Nb2Pd in I4/mcm, (100) surface, 9.5 Å film by r2SCAN meta-GGA -> calculated band gap E_g 0.00 eV
CuFeSb, (100) thin film, t ≈ 8 Å, outermost Cu atoms replaced with Ag by HSE06 hybrid DFT (remark: doubtful) -> vacuum work function 4.53 eV
Co₃Ni₂Pt in No. 141 by DFT (PBEsol) -> polycrystalline transverse sound velocity 3.111 km s⁻¹, Debye temperature from elastic wave velocities 460.8 K
BaF₆Sn(001) surface in No. 225, 4.5 Å thin film by DFT (PBEsol) -> EA 2.95 eV
Al₃Ge₂Mg₃Pd in No. 189, Ge-site As, 8.33% As substitution by r2SCAN meta-GGA -> a-axis lattice constant 6.741 Å, cell parameter along the c axis 4.006 Å, average distance from the impurity site to the 9 nearest atoms 2.813 Å, relative change in volume per atom -0.017 %
ordered Cu₂HgSiS₂Te₀.₅Se₁.₅ in No. 1 by r2SCAN meta-GGA (remark: doubtful: the gap is so narrow that the bands may be inverted) -> electron effective mass m* 0.11 m₀
Cd3STe2 in P3m1, neutral S vacancy (site 1 of 2), 48-atom cell by HSE03 -> calculated largest gap near E_F 1.123 eV, calculated highest occupied to lowest unoccupied eigenvalue gap 1.123 eV
Ni2AuCu in I-4m2, (100) surface, 3.7 Å film by DFT (PBEsol) -> D(E) averaged from about 0.2 eV below to about 0.2 eV above E_F 1.345 states/eV per atom, DOS spin polarization near E_F -62.68 %, highest spin magnetic moment among all atomic sites 0.518 μ_B